DFT results

Crystal & Symmetry & Case & expt. & Method & Remark & Result \\
\hline
Al4AsSb3 & No. 160 & - & - & PBEsol & - & mh* (harmonic average over directions) 0.181 m₀; polycrystalline shear modulus in the Voigt-Reuss-Hill approximation 30.37 GPa; modulus of elasticity (Hill average) 77.35 GPa; c11 101.9 GPa; c12 35.96 GPa \\
AgSbF4 & No. 31 & - & - & PBEsol & doubtful & mh* (harmonic average over directions) 5.529 m₀ \\
lithium copper bromide Li4CuBr5 & No. 160 & -1% axial strain in the [11-20] direction & - & AM05 & - & mh* (harmonic average over directions) 1.323 m₀ \\
BeZnSe2 & Cm & +0.8% uniaxial strain along [010] & - & PBEsol & - & mh* (harmonic average over directions) 0.351 m₀; energy difference ΔE with respect to the unstrained lattice 0.348 meV atom⁻¹; uniaxial stress σ (positive in tension) 0.785 GPa \\
Sr2SiS4 & No. 11 & - & - & WC & doubtful & mh* (harmonic average over directions) 0.913 m₀ \\
Mg3Y2LuN3O3 & C2/m & - & - & PBEsol & doubtful & mh* (harmonic average over directions) 0.284 m₀ \\
Ge4SSe3 & No. 6 & -2% axial strain in the [010] direction & - & r2SCAN+rVV10 & - & mh* (harmonic average over directions) 0.987 m₀; energy difference ΔE with respect to the unstrained lattice 1.788 meV atom⁻¹; uniaxial stress σ (positive in tension) -1.248 GPa \\
Cu5PS4Cl2 & No. 38 & - & - & PBEsol & doubtful & mh* (harmonic average over directions) 1.403 m₀ \\
NaHCl2 & No. 58 & - & - & PBEsol & - & mh* (harmonic average over directions) 1.359 m₀ \\
lithium cadmium gallium sulfide LiCd2GaS4 & No. 82 & +1.5% isotropic strain within the (001) plane & - & PBEsol & - & mh* (harmonic average over directions) 0.501 m₀; energy difference ΔE with respect to the unstrained lattice 1.665 meV atom⁻¹; average in-plane normal stress (+ tensile, − compressive) 0.844 GPa \\
Bi2Te3 & P-3m1 & +2% biaxial strain in the (0001) plane & unstrained Bi2Te3 (R-3m): hole mass 0.21 m_e (300 K) & r2SCAN+D3(BJ) & - & mh* (harmonic average over directions) 0.291 m₀; energy difference ΔE with respect to the unstrained lattice 5.766 meV atom⁻¹; average in-plane normal stress (+ tensile, − compressive) 1.280 GPa \\
gamma-GaSe & No. 160 & - & GaSe (phase not stated): hole mass 0.5 m_e (density-of-states, approximate value, p-type, Hall constant) & HLE17 & - & mh* (harmonic average over directions) 0.449 m₀ \\